At the one-shot HSE06 on r2SCAN+rVV10 orbitals and geometries level, a substrate-free HfO<sub>2</sub> film with a thickness of 8 cation layers, cut parallel to the (011) plane of the polar Pca21 crystal (polar axis along c, 1×2 cell, OH⁻ added to the positive face and H⁺ to the negative face, 3 of each per 74 Å² cell) (remark: not checked against measurements; includes the effect of the field from its faces' net charge; it may have no barrier to the lower form; only metastable) shows a surface excess energy per unit area relative to the parent crystal and gaseous H<sub>2</sub>O at 0 K, averaged over both sides of 1.053 J/m^2 and an energy with respect to the bulk monoclinic (P21/c) phase and isolated H<sub>2</sub>O at 0 K of 377.1 meV per cation.
According to RPBE//r2SCAN+rVV10, the etch step (*N)2(*NH)Si(OH) + HF(g) → (*N)(*NH)SiF(OH) + *NH (HF breaking the Si-N back bond (to *N)) on β-Si<sub>3</sub>N<sub>4</sub>(0001) with surface group densities of 6.0 nm⁻² for NH<sub>2</sub> and 6.0 nm⁻² for NH (1.50 nm² supercell) (remark: r2SCAN+rVV10 missed its lab check on barriers; a higher saddle may lie on the way) has an activation energy from the adsorbed state of 2.28 eV, an E<sub>TS</sub> (relative to separated reactants) of 1.89 eV and an activation energy of the reverse reaction of 1.47 eV.